DFT results

[HSE06 hybrid DFT] Rb2MgSnO4 in I-4: V/N = 18.4 A^3/atom
[r2SCAN meta-GGA] Ga5O6N in C2/m: ion-clamped dielectric constant (r²SCAN) = 4.00
[r2SCAN+rVV10] LiSn2O3(OH)3 in Pmn21, (110) surface: E_vac − E_VBM = 6.63 eV
[r2SCAN meta-GGA] (101) o-MgB12C2 surface: surface energy per unit area = 2.60 J/m2
[HSE06 hybrid DFT] ZnPd(BO3)2 in R-3: calculated band-gap energy = 3.33 eV
[HSE06 hybrid DFT] Ca2NF in Pmmn: V/N = 15.6 A^3/atom
[r2SCAN meta-GGA] Zr2NbCo4Ge2Si2 in Immm: mass per unit volume = 7.61 g/cc, energy relative to the most stable decomposition products = 43 meV per atom, cohesive energy = 5.52 eV atom⁻¹, density of states at the Fermi energy = 0.29 per eV per atom
[HSE06 hybrid DFT] KBaCeTaO6 in F-43m: calculated minimum direct band gap = 3.90 eV, bandgap calculated with spin–orbit coupling (SOC) = 3.78 eV
[r2SCAN+rVV10] rocksalt yttrium nitride: compression modulus = 173 GPa
[HSE06 hybrid DFT] SrBe2As2 in P-3m1: calculated minimum direct band gap = 1.70 eV, bandgap calculated with spin–orbit coupling (SOC) = 1.03 eV
[r2SCAN+rVV10] C3AsN3F8 in C2/c, (001) surface: surface energy per unit area = 0.08 J/m2
[r2SCAN meta-GGA] BaRu2As2 in Fddd: compression modulus = 109 GPa